| Compound | Symmetry | Case | Theory | Ionization potential [eV] |
|---|---|---|---|---|
| CaMgP2Se6 | - | sheet | LDA | 6.4 |
| RhGaSe₃ (rhodium gallium selenide) | - | 2D slab | r²SCAN | 5.8 |
| CaHgO₂ (calcium mercury oxide) | No. 194 | (11-20) surface, 8.9-Å-thick slab | LDA | 5.0 |
| Pb₃SSe₂ | No. 11 | (010) surface, 8.5-Å-thick slab | PBEsol | 4.6 |
| Al₂MoO₆ (aluminum molybdenum oxide) | No. 136 | (001) surface, 17.1-Å-thick slab | WC | 5.1 |
| MgCdSTe | No. 160 | (11-20) surface, 8.6-Å-thick slab | r²SCAN | 5.8 |
| VOBr₂ | No. 71 | 2D slab, 1 monolayer | r2SCAN+rVV10 | 6.7 |
| Hf₃N₄ (hafnium nitride) | No. 166 | (11-20) surface, 8.5-Å-thick slab | HSE03 | 3.7 |
| Bi₂Sb₂STe₅ | - | 2D slab | r²SCAN | 5.3 |
| Hf₂STe₃ | No. 12 | 2D slab, 1 monolayer | r2SCAN+D3(BJ) | 4.8 |
| perovskite ZnGeO₃ | No. 62 | (100) surface, 10.1-Å-thick slab | MS-B86bl | 6.5 |
| In4NP3 | - | (11-20) film, about 10 Å thick | PBEsol | 5.2 |
| RbTiSe₂ (rubidium titanium selenide) | - | (001) surface slab, roughly 8 angstroms thick, using the ordered phase's crystallographic axes | HISS | 5.6 |
| CdZn₂S₃ (cadmium zinc sulfide) | No. 44 | (100) surface, 9.7-Å-thick slab | PBEsol | 6.0 |
| CdZn₂S₂Te | No. 156 | (11-20) surface, 10.2-Å-thick slab | r2SCAN+D3(BJ) | 5.6 |
| Sc2Te3 | R-3c | (0001) surface, 9.9 Å film | optPBE-vdW | 5.6 |